First-principles data

bcc Mo(110) / 4 atomic planes of bcc Ta(110) / fcc Cu(111) junction, layers given from bottom to top, coincidence supercell of 7:7:9 surface cells, strain ≤ 3.9%, close-packed directions rotated by 0° then 6° from one crystal to the next by DFT (r2SCAN) (remark: this method missed its lab check; an idealized interface) → work of adhesion (between the lower Mo and the Ta) 5.94 J/m², work of adhesion between the Ta and the upper Cu 3.64 J/m2
Ti(HCl)(NH2) adsorbed on the N/Ti termination of TiN(100) by rev-vdW-DF2 (remark: some starts fell apart, so it may be short-lived) → longest nitrogen-hydrogen bond length in the adsorbate 1.03 Å
molybdenite (MoS2) (P6_3/mmc), point defect Re_{Mo} by r²SCAN+rVV10 with HSE06 band edges (remark: a charge may not be stable) → minimum stable charge q_min -1 e
ordered Hf0.5Zr0.5O2 (Pc), point defect Ga_{Hf}, total magnetic moment 2 μB for q = +1 and 1 μB for q = 0, metastable configuration at q = +1 by hybrid DFT (HSE06) (remark: the same atoms are lower as another defect; such energies were too low in their lab check) → vertical emission energy for recombination of a conduction band electron with the defect in charge state +1 3.90 eV
InGaZnO4 (space group R3m) doped with 1.4×10²¹ cm⁻³ Si on 11.1% of the Zn sites, crystalline, Ga and Zn in distinct layers, ordered neutral dopants, lattice constants fixed at pristine r2SCAN values, SOC neglected by HSE06 on r²SCAN geometries (remark: not checked against measurements) → Fermi energy above the conduction band edge for jellium doping of the pure host to the same electron density 2.001 eV
O-precovered Ru(0001) (θ = 0.25 ML, hcp hollows, 2×2 structure), reaction MoO2Cl2 → MoO2Cl* + Cl*, at a gas pressure of 10 Pa, in a 1.01 nm² simulation cell by transition-state theory on rev-vdW-DF2//r²SCAN+rVV10 (remark: this method missed its lab check on sticking probabilities; an upper limit; no saddle was found) → log10 of the net rate per site in s⁻¹ at 150 °C, ignoring competing reactions 4.3, log10 of the net rate per site in s⁻¹ at 250 °C, ignoring competing reactions 4.2, log10 of the net rate per site in s⁻¹ at 350 °C, ignoring competing reactions 4.2, log10 of the net rate per site in s⁻¹ at 450 °C, ignoring competing reactions 3.9
gaseous TaCl5(py)⁺, doublet, cation of: pentachloro(pyridine)tantalum by ωB97X-D3(BJ) → largest Cl–Ta–N bond angle 172 degrees
amorphous SiO2 with 4.1 OH/nm², tetrakis(dimethylamido)hafnium adsorbed on a full inhibitor layer of tris(dimethylamino)(methyl)silane (bound by SiMe(NMe2)3 + H* → SiC5H15N2* + C2H7N; 1.4 per nm²), A = 1.45 nm² per cell by r²SCAN+rVV10 (remark: not checked against measurements; one patch of a glass that a learned potential made; the slab has a lower form) → molecular E_ads, negative for exothermic adsorption -0.95 eV
HfO2 (Pca2₁) doped with Ce at 6.25% of the cation sublattice, film orientation (001), biaxial strain +2%, one Hf30Ce2O64 SQS, switching path: uniform, polar ↔ spacer layer swap by r²SCAN+rVV10 → mean displacement of the anion sublattice relative to the cation sublattice 0.518 Å, Z* of an anion averaged over its travel -1.85 e
InGaZnO4 (amorphous, low density, 5.53 g/cm³), nearest metal to an H on metal at an O vacancy holding two H (charge +2) by HSE06 ΔSCF on r²SCAN geometries (remark: not checked against measurements; a learned potential made the glass; without the cell's charged background, about 0.2 eV higher per unit of positive charge; some sites include a lasting rearrangement of the glass) → avg. ΔBE(Ga 2p) (4 Ga sites, vs. mean Ga BE of the defect-free film) 0.26 eV, Ga 2p XPS binding-energy shift from the element's average in the defect-free film (lowest of 4 sites occupied by Ga) -0.01 eV, Ga 2p core-level shift (CLS) from the mean Ga 2p BE of the defect-free film, maximum across the 4 sites that are Ga 0.60 eV
the intermediate in the aqueous cleavage of the Si-O bond of Si(OSiH3)3-OH (a cluster model of SiO2) by H2F3⁻, 3 further explicit waters, etchant at 1 mol/L, associative path; at this point: adduct by B3LYP-D4/C-PCM → length of the Si–O bond to the leaving group 1.848 Å, interatomic distance between Si and F in the new bond 1.732 Å, angle between the newly formed bond and the leaving-group bond 178 degrees
amorphous In-Ga mixed oxide with a molar In-to-Ga ratio of 1:1, O atom (bonded to 3 In and 1 Ga; 2.90 Å from the defect) at interstitial H (charge -1; as H on metal; nearest metals In at 1.8 Å, Ga at 2.7 Å, In at 2.8 Å, Ga at 2.9 Å and Ga at 3.1 Å) by LAK on r²SCAN geometries (remark: such values missed their lab check; a learned potential made the glass; usually not the lowest form at this charge) → ¹⁷O QCC (C_Q) -2.38 MHz
first transition state in the aqueous cleavage of the Si-Si bond of Si(SiH3)2(OH)-SiH3 (a cluster model of silicon) by F⁻, 1 further explicit water, etchant at 1 mol/L, associative path; at this point: Si-F forms by B3LYP-D4/C-PCM → Si–Si_LG distance (LG: leaving group) 2.349 Å, imag. freq. (abs. value) 103 cm^-1, Si-F distance (forming bond) 2.119 Å, angle between the forming bond and the leaving-group bond 81 degrees
Si (Fd-3m), lattice Si atom given an initial recoil energy, T = 0 K, 144 atoms, CN = 4 (Si), initial velocity along [1 -0.62 0.12], 43° off the PKA→bonded neighbor vector, impact parameter b = 1.0 Å to Si 3.7 Å ahead by r²SCAN molecular dynamics (remark: not checked against measurements; may be too low, as the damage wasn't relaxed; from the kinematics of one head-on collision with a free atom) → minimum incident Xe ion energy to transfer the threshold displacement energy (any surviving defect) 28.2 eV, electron beam energy threshold for any lasting displacement damage 179 keV
hydrogen interstitial defect in amorphous In-Ga-Zn oxide of metal composition In:Ga:Zn = 3:1:1, realization no. 6 of the 168-atom cell by DD-PBE0 (remark: a learned potential made the glass; not checked against measurements) → +1/-1 charge-state transition level measured downward from the CBM (each charge at its preferred site, non-hydride configurations excluded at -1) -0.85 eV, +1/-1 transition level depth below the conduction band edge, from the global-minimum site of each charge state -0.32 eV
gas-phase ion-pair formation e⁻ + Si(OH)(OEt)2 → Si(OH)(OEt)⁺ + OEt⁻ + e⁻ by PBE0-D3(BJ)//ωB97X-D3(BJ) (remark: not checked against measurements) → thermochemical threshold at 0 K 9.80 eV